Simulation summary

Ti<sub>2</sub>WCu<sub>4</sub>Al [P2<sub>1</sub>/m]
functional: DFT (r2SCAN)
formation enthalpy: -0.03 eV per atom

MgZnGeSiAs<sub>4</sub> [I-4]
functional: PBEsol+D3(BJ)
formation enthalpy: -0.14 eV per atom

BiAsSe3 [R3m], sheet, 1 layer
functional: rVV10
formation enthalpy: -0.14 eV per atom

SrAg<sub>2</sub>Al<sub>2</sub> [P4/nmm]
functional: DFT-PBEsol
formation enthalpy: -0.27 eV per atom

MnFe<sub>4</sub>Co [P3m1]
functional: SevenNet-0 (machine-learned potential)
formation enthalpy: -0.04 eV per atom

Ca<sub>4</sub>Sn<sub>8</sub>Bi<sub>5</sub>Sb<sub>3</sub> [Cm]
functional: DFT-PBEsol
formation enthalpy: -0.35 eV per atom

Ag2MnSbSe4 [Pmn21]
functional: DFT (LDA)
remark: doubtful: it includes the strain energy of another functional's geometry
formation enthalpy: 0.05 eV per atom

TiAgIn [C2/m]
functional: DFT-PBEsol
formation enthalpy: -0.09 eV per atom

Zr2InAl [I-4m2]
functional: TM
remark: doubtful: it includes the strain energy of another functional's geometry
formation enthalpy: -0.38 eV per atom

Cr<sub>3</sub>W<sub>4</sub>CN<sub>6</sub> [P3m1]
functional: PET-OMat-S (machine-learned potential)
formation enthalpy: -0.35 eV per atom

Fe<sub>13</sub>Ir<sub>3</sub> [P4/mmm]
functional: DFT-PBEsol
formation enthalpy: 0.01 eV per atom

NaIn<sub>2</sub>BiI<sub>6</sub> [R3]
functional: optB88-vdW
remark: doubtful: it includes the strain energy of another functional's geometry
formation enthalpy: -0.99 eV per atom